Calculated properties

- ZrCuAl (P-6m2), (11-20) surface, 8.4 Å film: r²SCAN computed band gap 0.0 eV
- Ga6RhSr2 (P-3m1): PBEsol bulk modulus 63 GPa
- In2TaNbN4 (P-6m2), neutral In vacancy, 32-atom cell, from the pure elements: PET-OMAD-S (machine-learned potential) formation energy -1.1 eV
- Bi3InSe6 (Cm), hafnium incorporated on the bismuth sublattice (Hf_Bi) (site 1 of 3), 1 out of 9: PET-OMat-S+D3(BJ) (machine-learned potential) substitution energy -2.1 eV
- (100)-oriented MgO2Zn surface (Pmma), film thickness 19.1 Å: vdW-DF2 ionization energy 5.6 eV
- Ag3GaMgZn (P21/m): PET-OMat-S (machine-learned potential) lowest optical phonon at the zone centre (negative if imaginary) 50.89 cm⁻¹
- AgTe8V4 (F-43m): PBEsol computed band gap 0.0 eV
- Au2InTh, film with its surfaces parallel to the (110) planes, thickness ~12 Å, Pd replacing the outermost Au atoms: BEEF-vdW density of states within about 0.2 eV of the Fermi level 0.572 states/eV per atom
- AsAuPd5 (P4/mmm), indium incorporated on the palladium sublattice (In_Pd) (11-fold site), 1 out of 20: HISS density of states within about 0.4 eV of the Fermi level 0.319 states/eV per atom
- CdHgSeTe (P3m1), neutral Hg-on-Te antisite (next to 1 Cd and 3 Hg), 32-atom cell, from the pure elements: PBEsol formation energy 1.4 eV
- Se6VZr2, bromine incorporated on the selenium sublattice (Br_Se) in a sheet, 1 out of 24: r²SCAN density of states within about 0.4 eV of the Fermi level 0.325 states/eV per atom, spin polarisation near the Fermi level 79.11 %, largest spin moment on one atom 1.524 μB
- Pb3Se2SnTe2 (P4mm), indium incorporated on the tin sublattice (In_Sn), 1 out of 4: r2SCAN+rVV10 lattice constant a 4.431 Å, lattice constant c 12.79 Å, mean distance from the doped site to its 6 nearest neighbours 3.123 Å, change in volume per atom -0.412 %
- Ge2I6Sr (C2/m), atomically thin sheet, 2 ML: r2SCAN+rVV10 electron affinity 3.7 eV
- Sb2SnTe4 (R-3m), tungsten incorporated on the antimony sublattice (W_Sb), 1 out of 8: rVV10 net spin moment of the cell 3 μB, largest spin moment on one atom 1.757 μB
- RbCN4HO (P-1), phosphorus incorporated on the carbon sublattice (P_C), 1 out of 6: HSE06 (remark: doubtful) computed widest gap near the Fermi level 2.201 eV
- Cd6HgS6Te2Zn (P1): PBEsol formation energy -0.5 eV per atom